Calculated properties

Q: What does r²SCAN give for AuSb (Fm-3m) (remark: doubtful: two programs disagree under PBEsol)?
A: The EPC constant λ is 0.894.

Q: What does r²SCAN give for Pt (Fm-3m) (+0.5% biaxial strain in the (110) plane)?
A: The EPC constant λ is 0.697 and the electron mean free path (EMFP) at 300 K is 5.039 nm.
As measured, unstrained Pt (Fm-3m) has an electron–phonon coupling constant of 0.6 (empirical, from tunnelling, Tc and specific heat).

Task: estimate the r²SCAN result for Ag$_3$Al$_2$La (Cmmm).
Answer: EPC constant λ 0.410 and electron mean free path (EMFP) at 300 K 8.726 nm

Task: estimate the GGA-PBEsol result for Rh2CuSi (Fm-3m).
Answer: EPC constant λ 0.144 and electron mean free path (EMFP) at 300 K 22.64 nm

Q: What does r²SCAN give for VW (Pm-3m)?
A: The EPC constant λ is 0.579 and the electron mean free path (EMFP) at 300 K is 8.539 nm.

Task: estimate the r²SCAN result for monoclinic tungsten diphosphide (+5.4% shear strain between [100] and [010]).
Answer: EPC constant λ 0.375 and electron mean free path (EMFP) at 300 K 5.484 nm

Q: What does r²SCAN give for HfW$_4$Zr (F-43m)?
A: The EPC constant λ is 0.206 and the electron mean free path (EMFP) at 300 K is 16.77 nm.

Q: What does r²SCAN give for Nb$_3$W$_5$ (C2)?
A: The EPC constant λ is 0.221 and the electron mean free path (EMFP) at 300 K is 19.18 nm.

Q: What does r²SCAN give for AgAuInPd (Pmmm)?
A: The EPC constant λ is 0.370 and the electron mean free path (EMFP) at 300 K is 11.57 nm.

Task: estimate the r²SCAN result for IrNbTaTi (F-43m).
Answer: EPC constant λ 0.387 and electron mean free path (EMFP) at 300 K 6.199 nm

Q: What does GGA-PBEsol give for NbCu5 (F-43m) (on the lattice of ZrCu5) (remark: doubtful)?
A: The EPC constant λ is 0.316 and the electron mean free path (EMFP) at 300 K is 3.897 nm.

Task: estimate the r²SCAN result for Ge$_6$TaTi$_2$ (C222).
Answer: EPC constant λ 0.301 and electron mean free path (EMFP) at 300 K 10.32 nm